DFT results

Calculations on InAgZn in P-6m2 with r2SCAN yield a cell volume per atom of 19.3 Å³/atom.
With HSE06, we obtain for ScCu2Ga4 in R-3m a cell volume per atom of 16.1 Å³/atom.
With CHGNet 0.3.0 (machine-learned potential), we obtain for ordered Ga$_{0.75}$Al$_{0.25}$N in I$\bar{4}$2m (ε_[001] = -1.5%, uniaxial) (remark: without LO-TO splitting) an ω$_{max}$(Γ) of 636 cm^-1.
With HSEsol, we obtain for Pb$_2$HgSn$_3$S$_6$ in C2/m a theoretical energy gap of 0.56 eV.
With PET-MAD-S 1.6 (machine-learned potential), we obtain for InSbV2O8 in P2 a cell volume per atom of 19.0 Å³/atom.
Calculations on Zn$_3$SeTe$_2$ in P6$_3$mc with PBEsol yield a K$_0$ of 54 GPa.
With rev-vdW-DF2, we obtain for Pb4SnTe5 in R-3m (-3% biaxial strain in the (0001) plane) an E$_{strained}$ − E$_{unstrained}$ of 12.08 meV per atom and an average of the two in-plane principal stresses (tension taken as positive) of -1.879 GPa.
With PBEsol, we obtain for MgCd$_3$HgO$_5$ in P1 a formation energy of -1.17 eV per atom.
Calculations on Rh$_2$PtAl in P4/mmm with N12 yield a lowest Γ-point phonon frequency excluding acoustic modes (imaginary reported as negative) of 133.6 cm^-1.
With HSE06, we obtain for θ-MnN a cell volume per atom of 9.4 Å³/atom.
Calculations on ordered SrS$_{0.25}$Se$_{0.75}$ in P4/mmm with MS-PBEl yield a reciprocal of the direction-averaged inverse hole effective mass of 0.522 m_e.
Calculations on Al$_3$Zn$_5$P$_4$ in Cm with HSE06 yield a cell volume per atom of 16.5 Å³/atom.